First-principles data

1. electron ionization of gaseous NbO(NH<sub>2</sub>) with neutral loss of NbO to leave NH<sub>2</sub>⁺ and 2 free electrons: r2SCAN-D4//ωB97X-D3(BJ) (remark: not checked against measurements) minimum energy thermochemically required for the reaction at 0 K 14.64 eV
2. gas-phase negative ion formation via e⁻ + ScCl<sub>2</sub>(NCO) → ScCl(NCO) + Cl⁻: B2GP-PLYP-D3(BJ)//ωB97X-D3(BJ) (remark: not checked against measurements) minimum energy thermochemically required for the reaction at 0 K 1.89 eV
3. dissociative electron attachment to gas-phase SbH<sub>2</sub>(NCO) yielding SbH(NCO)⁻ + H: B2GP-PLYP-D3(BJ)//ωB97X-D3(BJ) (remark: not checked against measurements) minimum energy thermochemically required for the reaction at 0 K 0.88 eV
4. the gas-phase ion-pair formation e⁻ + WCl5(SMe) → WCl4(SMe)⁺ + Cl⁻ + e⁻: B2GP-PLYP-D3(BJ)//ωB97X-D3(BJ) (remark: not checked against measurements) minimum energy thermochemically required for the reaction at 0 K 6.60 eV